Computed values

At the DD-RSH-CAM level, interstitial C in Zn2SnO4 [P4122] shows a distance from the C atom to its nearest neighbour, O (charge +4) of 1.27 Å, a distance from the C atom to its nearest neighbour, O (charge +2) of 1.27 Å and a distance from the C atom to its nearest neighbour, O (charge 0) of 1.23 Å.